DFT results

According to r²SCAN, a neutral N vacancy in CuNi14CoTh16N32 in Cm (N-rich) has a formation energy of 0.2 eV.
At the r²SCAN level, a neutral oxygen vacancy in Ag11V12O36 in C2 (O-rich regime) shows a formation energy of 0.7 eV.
At the r²SCAN level, a neutral Cu vacancy in Ag2CuNbTe4 in P-42m (Cu-rich) shows a formation energy of 1.1 eV.
According to r²SCAN, a neutral sulfur vacancy in KBa3SiS3 in I-43m (S-rich regime) has a formation energy of 4.9 eV.
At the r²SCAN level, a neutral N vacancy in Y3SiN4F in I4/mcm (N-rich) shows a formation energy of 4.5 eV.
At the r²SCAN level, a neutral carbon vacancy in Nb4CuC2 in P6_3/mmc (C-rich regime) shows a formation energy of 2.9 eV.
At the r2SCAN+U level, a neutral manganese vacancy in NaLiCa2Mn2V4(PO4)6 in P1 (Mn-rich regime) shows a formation energy of 1.3 eV.
According to r2SCAN+U, a neutral O vacancy in Ba2NiNbO6 in P63/mmc (O-rich) has a formation energy of 0.8 eV.